Simulation summary

Be2Cd2STe3 in Pmm2, no. 25 was studied in HSE06 hybrid DFT, where its volume equals 25.9 Å³ per atom. V5Si in Cmmm (at 3 GPa) was studied in HISS, where its volume equals 12.6 Å³ per atom. Within r²SCAN+D4, tetraarsenic triselenide in R-3m, no. 166 is found to have a volume of 22.9 Å³ per atom. Within AM05, TiAu2Cu in P4/mmm is found to have a volume of 15.2 Å³ per atom.